Computed values

Within r2SCAN on r2SCAN+rVV10 geometries, an unsupported (111) nanosheet comprising 8 cationic layers of orthorhombic Pca21-ZrO$_2$ (polar axis: c, adsorbed H$_2$O: 4 per face, cell area: 46 Å²) (remark: not checked against measurements; some molecules are loosely bound and turn easily; sensitive to the arrangement of H) is found to have a vacuum-level shift on going from the negatively to the positively polarised face of -4.23 eV.
Within r2SCAN+rVV10, an unsupported (011) nanosheet comprising 8 cationic layers of orthorhombic Pca21-HfO$_2$ (P along c, 1 Cl⁻ added to the P+ surface and 1 H⁺ to the P− surface per 37 Å²) (remark: not checked against measurements; sensitive to the arrangement of H) is found to have a vacuum-level shift on going from the negatively to the positively polarised face of 2.72 eV.
an unsupported (011) nanosheet comprising 8 cationic layers of orthorhombic Pca21-Hf$_{0.5}$Zr$_{0.5}$O$_2$ (c-axis polarization, alternating hafnium and zirconium planes, uptake of 2 OH⁻ per 37 Å² on the positive face and as many H⁺ on the negative face) was studied in HSE06 on r2SCAN+rVV10 geometries (remark: not checked against measurements; sensitive to the arrangement of H), where its vacuum-level shift on going from the negatively to the positively polarised face equals 0.91 eV.